At the LAK on r2SCAN geometries level, an O atom (bonded to 1 In and 3 Zn; 3.13 Å from the defect) at an O vacancy (charge 0; the missing O was bonded to 2 In and 2 Zn; nearest metals Zn at 1.6 Å, Zn at 1.8 Å, In at 1.9 Å, In at 2.8 Å and Zn at 2.9 Å) in amorphous In-Zn oxide (In:Zn = 1:3) (remark: such values missed their lab check; a learned potential made the glass) shows a C_Q (e²qQ/h) of ¹⁷O of 3.43 MHz.
According to optB88-vdW//rev-vdW-DF2, the reaction Mo(C6H6)2* → Mo(cyclo[CCHCHCHCHCH])(C6H6)* + H* on Mo(110) (remark: the same calculation in rev-vdW-DF2 missed its lab check) has a reaction barrier measured from the adsorbed reactant of 0.69 eV and a transition-state energy referenced to the vapour-phase reactant of -1.19 eV.
According to PBEsol with spin-orbit coupling, the SnS-type SnTe monolayer (strained by -2% along armchair and clamped along zigzag, atoms relaxed from a polar structure) (remark: not checked against measurements; it has no polar well) has a valence band edge vs. the vacuum level above the top surface (at 0.80 of the way along Γ→Y) of -3.745 eV and a conduction band minimum relative to the vacuum above (at 0.80 of the way from Γ to X) of -3.542 eV.
At the PBEsol level, antisite disorder in Ru2Al3 (I4/mmm) (long-range order parameter 0.00, where 1 is ordered and 0 random) (remark: the lattice partly rebuilt itself on relaxing; a cell changed shape, which a film might not allow) shows a shortest Ru–Ru distance of 2.52 Å, a smallest separation between any ruthenium atom and its nearest aluminum neighbour of 2.35 Å and a shortest Al–Al distance of 2.44 Å.